| crystal | symmetry | method | result |
|---|---|---|---|
| AgIn5 | P4/mmm | r²SCAN | volume-normalised absorption cross-section of a small spherical particle in water over 400–700 nm 4.2 μm²/μm³; volume-normalised absorption cross-section of a small spherical particle in water over 700–1350 nm 1.0 μm²/μm³ |
| LaRuSbO6 | P312 | r²SCAN shifted to the HSE06 gap | computed excess of the optical onset over the energy gap 0.00 eV; photon energy at which the direct absorption coefficient reaches 10 μm⁻¹ 1.82 eV; 589 nm absorption coefficient due to k-conserving transitions 13 per μm; limiting efficiency of a 0.5-micrometre-thick solar cell based on the direct absorption spectrum 24.8 % |